Simulation summary

an independent-particle absorption spectrum (r2SCAN, shifted to HSE06's gap) gives chalcopyrite-type CuPN2 an ε∞ (IPA) of 5.37, a long-wavelength birefringence in the independent-particle approximation of 0.019, an index of refraction n(λ → ∞) at the independent-particle level of 2.32, an Abbe number of 27.7, a polarization anisotropy of the absorption onset of 0.44 eV and a calculated absorption onset relative to the band gap of 0.55 eV. r2SCAN, with a core hole gives LaPdAl3 [I4mm, #107] (element: Pd) an average Pd 3d5/2 binding energy (core-hole method) of 336.86 eV and a maximum Pd 3d5/2 BE difference between sites of 0.00 eV. r2SCANh predicts that Ti2Al [I4/mmm] has a net magnetization of 0.00 Bohr magnetons per atom. r²SCAN gives ScNi2P2 [I4/mmm, #139] a calculated band gap Eg of 0.00 eV. PBEsol, fully quasi-harmonic gives Sm3SnC [Pm-3m, #221] a fully quasi-harmonic average linear thermal expansivity at 300 K using the PBEsol functional of 7.9 ppm/K. TASK predicts that RbY2F7 [Cmmm, #65] has a TASK-calculated energy separation between the lowest direct gap and the fundamental gap of 0.04 eV. HSE gives Li2Th(CN2)3 [P6322, #182] a calculated band gap Eg of 4.92 eV. r²SCAN gives Sr3Mg3CuTl2 [P-62m, #189] a net magnetization of 0.10 Bohr magnetons per atom.